[TASK] Y on Al's site near the interface of amorphous Al2O3 on amorphous InGa3Zn2O8, 0.2 Å into the amorphous InGa3Zn2O8 from interface 1, at a site bonded to 5 O (remark: one site in one model; shallow levels aren't counted): lowest-formation-energy charge state across the whole amorphous InGa3Zn2O8 band gap = 0.00 e